Computed values

| Compound | Symmetry | Method | Remark | Enthalpy of formation [eV per atom] | experimental value |
|---|---|---|---|---|---|
| ordered Cs2Na0.5Li0.5BP2 | Cm | r2SCAN+rVV10 | - | -0.56 | - |
| V2B | I4/mcm | AM05 | doubtful: it includes the strain energy of another functional's geometry | -0.63 | - |
| SnTe | F-43m | RPA@r2SCAN | - | 0.14 | SnTe (cubic, Fm-3m): formation enthalpy = -61.1 kJ/mol |
| CaNiO2 | P4/mmm | r2SCAN-L | - | -2.05 | - |
| YScAu2Pb2 | P3m1 | DFT-r2SCAN | - | -0.66 | - |
| Li2MoS4 | I-42m | DFT-r2SCAN | doubtful: it includes the strain energy of another functional's geometry | -0.97 | - |
| Zr3Se2Te4 | P-3m1 | vdW-DF3-opt1 | - | -1.05 | - |
| SrBa3Au4 | P3m1 | DFT (LDA) | doubtful: it includes the strain energy of another functional's geometry | -0.56 | - |
| VI3 | C2/m | PET-OMat-S (machine-learned potential) | doubtful: it includes the strain energy of another functional's geometry | -0.64 | VI3 (phase not stated): formation enthalpy = -64.7 kcal/mol (298 K) |
| CdHg4Se3Te2 | Cm | MACE-MPA-0 (machine-learned potential) | - | -0.27 | - |
| Fe9Al2Si | P-3m1 | DFT-HSE06 | - | -0.17 | - |
| HfPdPb | F-43m | RPA@r2SCAN | - | -0.51 | - |
| Hf3Sn | Pm-3n | DFT-r2SCAN | - | -0.24 | - |
| Pb2CdSnS4 | R-3m | DFT-HSE06 | - | -0.52 | - |
| CuMoO4 | C2/c | rVV10 | - | -1.59 | CuMoO4 (P-1): formation enthalpy = -225 kcal/mol (298 K) |
| MoSnPtTe6 | Cm | MACE-MPA-0 (machine-learned potential) | - | -0.21 | - |
| RbKNaSb | P-3m1 | DFT-HSE06 | - | -0.49 | - |
| HfZrVSe6 | P312 | OFR2 | doubtful: it includes the strain energy of another functional's geometry | -1.18 | - |
| In3GaAl3P7 | R3m | DFT-r2SCAN | - | -0.52 | - |
| VCr5 | Cmmm | PET-OMat-S (machine-learned potential) | - | -0.04 | - |
| Y5ScGa2O2 | Amm2 | DFT-r2SCAN | doubtful: it includes the strain energy of another functional's geometry | -1.61 | - |
| RbBeP | P63/mmc | RPA@r2SCAN | - | -0.54 | - |
| HfTiW2Si4 | Pmmm | r2SCAN+SOC | - | -0.13 | - |
| Al2NbB4 | Immm | PET-MAD-S 1.6 (machine-learned potential) | - | -0.29 | - |